Simulation summary

With r²SCAN+rVV10, we obtain for the reaction O-Ta(NtBu)(NMe2)2* + NH3 → O-Ta(NtBu)(NH2)(NMe2)* + HNMe2 (co-reactant's ligand exchange; following O-H* + Ta(NtBu)(NMe2)3 → O-Ta(NtBu)(NMe2)2* + HNMe2; the grafted Ta is bonded to one O of the surface) on α-cristobalite SiO2(101) with 4.9 single silanols per nm² (1.63 nm² cell) (remark: charges from the smooth valence density) a Bader atomic charge on the reacting Ta centre at the saddle point of 2.56 e and a Bader atomic charge on the reacting H centre at the saddle point of 0.50 e.